{"compound": "Ba3InSb2O9", "space_group": "P-3m1", "system": "neutral Ba vacancy (VBa) (site 1 of 2), 45-atom simulation cell", "method": "SCAN", "near-Fermi-level density of states (DOS, window half-width ≈ 0.4 eV) [states/eV per atom]": 0.033}
{"compound": "Ca5Sn2Sb", "space_group": "Fmmm", "method": "r2SCAN-L", "near-Fermi-level density of states (DOS, window half-width ≈ 0.4 eV) [states/eV per atom]": 0.310}
{"compound": "cubic palladium diselenide", "system": "Nb atom occupying a Pd lattice site (NbPd), 1/8 substitution", "method": "PBEsol", "near-Fermi-level density of states (DOS, window half-width ≈ 0.4 eV) [states/eV per atom]": 0.606}
{"compound": "Pt5Se9Te", "space_group": "P3m1", "method": "r2SCAN+D3(BJ)", "near-Fermi-level density of states (DOS, window half-width ≈ 0.4 eV) [states/eV per atom]": 0.252}
{"compound": "Ir3Ge", "space_group": "I4/mcm", "system": "Ru atom occupying an Ir lattice site (RuIr) (12-fold site), 4.17% Ru substitution", "method": "MS0", "near-Fermi-level density of states (DOS, window half-width ≈ 0.4 eV) [states/eV per atom]": 0.629}
{"compound": "Ta3MoS6Se2", "space_group": "Imm2", "system": "Bi atom occupying a Ta lattice site (BiTa) (next to 4 S and 2 Se), 1/6 substitution", "method": "rVV10", "remark": "doubtful: the cells may differ in a second way, such as a distortion that only some of them made, so their differences needn't come from the stated change", "near-Fermi-level density of states (DOS, window half-width ≈ 0.4 eV) [states/eV per atom]": 0.536}
{"compound": "Cu2Al5", "space_group": "R-3m", "system": "Ga substituting for Al (next to 12 Al), 1 in 35", "method": "LDA", "near-Fermi-level density of states (DOS, window half-width ≈ 0.4 eV) [states/eV per atom]": 0.341}
{"compound": "MgTiNi4", "space_group": "F-43m", "method": "r2SCAN+rVV10", "near-Fermi-level density of states (DOS, window half-width ≈ 0.4 eV) [states/eV per atom]": 0.784}
{"compound": "Ti8Sn", "space_group": "I4/mmm", "system": "neutral Ti vacancy (VTi) (next to 1 Sn and 11 Ti), 27-atom simulation cell", "method": "HSE06", "near-Fermi-level density of states (DOS, window half-width ≈ 0.4 eV) [states/eV per atom]": 0.808}
{"compound": "4Hb-tantalum disulfide", "space_group": "P6_3/mmc", "system": "Sb atom occupying a S lattice site (SbS) (site 1 of 2), 1/24 substitution", "method": "rVV10", "near-Fermi-level density of states (DOS, window half-width ≈ 0.4 eV) [states/eV per atom]": 0.548}
{"compound": "Sc6GeTe4S", "space_group": "C2/m", "method": "r²SCAN", "near-Fermi-level density of states (DOS, window half-width ≈ 0.4 eV) [states/eV per atom]": 0.544, "Hill-averaged shear modulus GH [GPa]": 40.37, "Hill-averaged Young's modulus [GPa]": 100.9, "mixing enthalpy with respect to C2/m Sc6GeS5 and C2/m Sc6GeTe5 [meV per atom]": 32.74, "Poisson's ratio (Hill)": 0.249, "longitudinal sound speed in the polycrystalline material [km s⁻¹]": 4.824}
{"compound": "MnPdAu4Ni6", "space_group": "Pmm2", "method": "BEEF-vdW", "near-Fermi-level density of states (DOS, window half-width ≈ 0.4 eV) [states/eV per atom]": 1.251, "spin polarisation near the Fermi level [%]": -36.34, "max. atomic spin moment ms [μ_B]": 3.448}
{"compound": "Y8SbB18", "space_group": "R3m", "system": "middle pair", "method": "r2SCAN+SOC", "near-Fermi-level density of states (DOS, window half-width ≈ 0.4 eV) [states/eV per atom]": 0.265}
{"compound": "Zr3TiCo4Ni4Zn4", "space_group": "I-42m", "method": "r²SCAN", "near-Fermi-level density of states (DOS, window half-width ≈ 0.4 eV) [states/eV per atom]": 0.615}
{"compound": "Pd6AgBi", "space_group": "P4/mmm", "system": "neutral Ag on the Bi site (AgBi), 32-atom simulation cell", "method": "r2SCAN+SOC", "near-Fermi-level density of states (DOS, window half-width ≈ 0.4 eV) [states/eV per atom]": 0.807}
{"compound": "Hf2AlN MAX phase", "method": "r2SCAN+SOC", "near-Fermi-level density of states (DOS, window half-width ≈ 0.4 eV) [states/eV per atom]": 0.327}